DFT results

When S on O's site next to W on Hf's site in monoclinic HfO2 [P21/c] (charge 0, spin 1, on the O site with 3 Hf at a mean 2.08 Å, about C1 symmetry, nucleus: S with 1 W at 2.28 Å and 2 Hf at 2.39 to 2.53 Å, part of the defect, 2.28 Å from the atom with the most spin) is calculated with PBEsol on HSE06 geometries (remark: the isotropic part lacks core polarization), the A_iso(³³S) is -3.81 MHz and the b(³³S) [A∥ = a + 2b] is -1.43 MHz. We ran DD-PBE0 on HSE06 geometries on a S–F defect pair (S_{C}–F_{i}) in 4H-silicon carbide (4H polytype, charge 0, spin 1/2, on the hexagonal site of C, about Cs symmetry, nucleus: S with 4 Si at 2.16 to 2.25 Å and 1 F at 2.26 Å, part of the defect, 2.16 Å from the atom with the most spin) (remark: probably depends on the cell's size; a mean over unlike nuclei or directions; the isotropic part lacks core polarization) and found that its A_iso(³³S) is 53.0 MHz and its b(³³S) [A∥ = a + 2b] is 1.93 MHz. When a S–vacancy defect pair (S_{N}–V_{Al}) in wurtzite aluminum nitride [No. 186] (charge +1, spin 3/2, about Cs symmetry, nucleus: S with 3 Al at 2.26 to 2.30 Å, part of the defect, 2.93 Å from the atom with the most spin) is calculated with r²SCAN on HSE06 geometries (remark: the ground state is unsure; the isotropic part lacks core polarization), the A_iso(³³S) is 36.5 MHz and the b(³³S) [A∥ = a + 2b] is 3.66 MHz. When a Li–S defect pair (Li_{Ga}–S_{O}) in monoclinic gallium oxide (charge +1, spin 1/2, on the Ga site with 4 O at a mean 1.84 Å and the O site with 3 Ga at a mean 1.91 Å, about C1 symmetry, nucleus: S with 1 O at 1.59 Å, 1 Ga at 2.38 Å and 1 Li at 2.47 Å, part of the defect and with the most spin) is calculated with hybrid DFT (HSE06) (remark: this charge is never the stable one; the isotropic part lacks core polarization), the A_iso(³³S) is 34.1 MHz and the b(³³S) [A∥ = a + 2b] is 73.5 MHz. When S on C's site next to interstitial C in C [Fd-3m] (charge +1, spin 1/2, about C1 symmetry, nucleus: S with 5 C at 1.65 to 1.78 Å, part of the defect, 2.79 Å from the atom with the most spin) is calculated with PBEsol on HSE06 geometries (remark: the isotropic part lacks core polarization), the A_iso(³³S) is -0.44 MHz and the b(³³S) [A∥ = a + 2b] is 1.05 MHz.